Computed values

formula	case	theory	remark	result
borophosphosilicate glass with three B and two P to 14 Si (modelled as Si28B6P4O75)	reaction P=O + HCl → P(Cl)-OH of one molecule with one P=O bond, at one 1.46 Å bond picked as typical, with the attacked P bonded to 4 O, and the double bond's O to 1 P	r2SCAN+rVV10	the glass is a bond-switching model; the molecule splits at another bond first	ZPVE contribution to the reaction energy ΔE_r (w.r.t. the gas-phase reactant and guest-free glass) 0.15 eV
amorphous SiO_x network with stoichiometry x = 1.5 (represented by Si44O66)	reaction Si-O + NH3 → Si-NH2 + H-O of one molecule with one Si-O bond, at one 1.62 Å bond picked as typical, with the attacked Si bonded to 3 O and 1 Si, and the leaving O to 2 Si at an angle of 150° to the bond	r2SCAN+rVV10	the glass is a bond-switching model; other bonds change too	ZPVE contribution to the reaction energy ΔE_r (w.r.t. the gas-phase reactant and guest-free glass) 0.14 eV
Ga2O3 glass	reaction Ga-O + HF → Ga-F + H-O of one molecule with one Ga-O bond, at one 2.01 Å bond picked as typical, with the attacked Ga bonded to 6 O, and the leaving O to 3 Ga at angles of 107° and 131° to the bond	r2SCAN+rVV10	a learned potential made the glass; other bonds change too; the molecule falls apart with no barrier; the attacked bond doesn't fully break	ZPVE contribution to the reaction energy ΔE_r (w.r.t. the gas-phase reactant and guest-free glass) 0.12 eV
bare tetragonal W2N(001), of the β-Mo2N type	etch step HCl(g) → Cl (on 1 W) + H (on 1 W) (HCl splitting its H-Cl bond, starting over W and N), 1.46 nm² cell	r2SCAN+rVV10	the surface is metastable, as it has a lower form	ΔE_ZPE for the reaction, from isolated reactants to product 0.06 eV
amorphous SiO2 with 4.1×10¹⁴ OH/cm²	reaction O-H* + O-GeH3* → (O)2GeH2* + H2 (later ligand exchange; following O-H* + Ge2H6 → O-GeH3* + GeH4; the grafted Ge is bonded to one O of the surface; GeH3 = germyl), 1.45 nm² cell	r2SCAN+rVV10	may be largely strain; one patch of a glass that a learned potential made	change in the reaction energy on including ZPE, with the products fully separated -0.20 eV
amorphous InGaZnO4	reaction Zn-O + HCl → Zn-Cl + H-O of one molecule with one Zn-O bond, at one 2.05 Å bond picked for a low transition state, with the attacked Zn bonded to 4 O, and the leaving O to 2 Ga and 2 Zn at angles of 99°, 113° and 126° to the bond	r2SCAN+rVV10	a learned potential made the glass; other bonds change too; the molecule falls apart with no barrier	ZPVE contribution to the reaction energy ΔE_r (w.r.t. the gas-phase reactant and guest-free glass) 0.16 eV
(2×1)-reconstructed Si(100) surface with each dimer atom capped by a single H	etch step (*Si)2(*SiH)Si• + IF5(g) → (*Si)2(*SiH)SiF + IF4(g) (the dangling bond taking F from IF5), 1.18 nm² cell	r2SCAN+rVV10	other bonds change too	zero-point energy correction to the reaction energy from separated reactants to separated products -0.04 eV
otherwise H-covered 3C-SiC(001)-2×1	reaction CH3* + H* → CH2* + H2(g) (elimination from an adsorbed fragment; the group's H leaves with the other site's H) at the two atoms of one dimer (Si-CH3 and Si-H), 1.52 nm² cell	r2SCAN+rVV10	a structure isn't fully relaxed; its electronic state is in doubt	change in the reaction energy on including ZPE, with the products fully separated -0.33 eV
otherwise H-terminated Si(110)	reaction I* + H* → HI(g) (recombinative desorption) at two top atoms that face each other across a trough (Ge-I and Ge-H), 1.25 nm² cell	r2SCAN+rVV10	-	change in the reaction energy on including ZPE, with the products fully separated -0.09 eV
In2O3 glass	reaction In-O + H2 → In-H + H-O of one molecule with one In-O bond, at one 2.24 Å bond picked as typical, with the attacked In bonded to 6 O, and the leaving O to 4 In at angles of 97°, 99° and 111° to the bond	r2SCAN+rVV10	a learned potential made the glass; other bonds change too; reducing the cations instead may be far more favourable	ZPVE contribution to the reaction energy ΔE_r (w.r.t. the gas-phase reactant and guest-free glass) 0.21 eV
bare wurtzite ZnO(10-10)	etch step (*Cl)2(*O)2(*OH)Zn → the surface without it + ZnCl2(g) (ZnCl2 leaving; once the site has reacted with 2 HCl), 1.34 nm² cell	r2SCAN+rVV10	-	zero-point energy change of reaction, to the separated products -0.02 eV
LaF3 surface with (0001) orientation	ligand transfer F* + B(OCH3)3 → OCH3* + BF(OCH3)2, which hands OCH3 to a top La atom (originally bonded to 9 F), 1.33 nm² cell	r2SCAN+rVV10	other bonds change too	zero-point energy correction to the reaction energy, from separated reactants to separated products -0.03 eV
biaxially strained (+3.0%) clean Si(001)-(2×1)	reaction Sb (adatom) + Si (top layer) → Sb (top layer) + Si (adatom) (an adatom's exchange into the top layer), 2.51 nm² cell	r2SCAN+rVV10	a bare dimer is flat rather than buckled in some state; a structure isn't fully relaxed; its electronic state is in doubt; on this stretched face a flat dimer may be lower	zero-point correction to ΔE_rxn -0.01 eV
bare InAs(110) surface	etch step (*As)2(*AsH)InBr → the surface without it + InBr(g) (InBr leaving; once the site has reacted with 1 HBr), 1.57 nm² cell	r2SCAN+rVV10	-	ZPE correction to the reaction energy with products fully separated -0.04 eV
bare (110) surface of In0.5Ga0.5As	etch step *AsH2 + *AsH → *As + AsH3(g) (AsH3 forming from AsH2 and a neighbouring AsH; once the site has reacted with 3 HBr), 1.46 nm² cell	r2SCAN+rVV10	the alloy is an ordered stand-in; the initial surface may have a lower form; the product's form varies between like surfaces	zero-point energy change of reaction, to the separated products -0.05 eV
bare p(2×2) reconstruction of Ge(100), dimers buckled	reaction Sn(NMe2)4 → Sn(NMe2)3* + NMe2* (dissociative adsorption), 1.28 nm² cell	r2SCAN+rVV10	-	change in zero-point energy from the separated reactants to the product 0.02 eV
5-fold site on the ScF3(100) surface	ligand transfer F* + BCl3 → Cl* + BFCl2, which hands Cl to a top Sc atom (originally bonded to 5 F; already with 1 Cl in place of as many F), 1.62 nm² cell	r2SCAN+rVV10	other bonds change too; the product has a lower form	zero-point energy correction to the reaction energy, from separated reactants to separated products 0.02 eV
ZrSiO4 glass	reaction Si-O + H2 → Si-H + H-O of one molecule with one Si-O bond, at one 1.59 Å bond picked for a low transition state, with the attacked Si bonded to 4 O, and the leaving O to 1 Si and 1 Zr at an angle of 126° to the bond	r2SCAN+rVV10	a learned potential made the glass; other bonds change too; the attacked bond doesn't fully break	ZPVE contribution to the reaction energy ΔE_r (w.r.t. the gas-phase reactant and guest-free glass) 0.26 eV
Ge(110):H	reaction Cl(g) + H* → HCl(g) (abstraction by a radical) at a surface Ge atom, 1.36 nm² cell	r2SCAN+rVV10	-	zero-point energy correction to the reaction energy from the separated reactants to the separated products -0.02 eV
CaMgSi2O6 glass	reaction Mg-O + HF → Mg-F + H-O of one molecule with one Mg-O bond, at one 1.92 Å bond picked as typical, with the attacked Mg bonded to 4 O, and the leaving O to 1 Si, 1 Mg and 1 Ca at angles of 128° and 133° to the bond	r2SCAN+rVV10	a learned potential made the glass; other bonds change too; the molecule falls apart with no barrier; the attacked bond doesn't fully break	ZPVE contribution to the reaction energy ΔE_r (w.r.t. the gas-phase reactant and guest-free glass) 0.12 eV